We ran revTPSS on GeSb$_{2}$Se$_{2}$Te$_{2}$ (R$\bar{3}$m) (P = 2 GPa) and found that its DOS near E$_{F}$ (about ±0.2 eV) is 0.451 states/eV per atom.

We ran LDA on InGa$_{4}$As$_{2}$Sb$_{3}$ (R3m) (remark: doubtful) and found that its DOS near E$_{F}$ (about ±0.2 eV) is 0.029 states/eV per atom.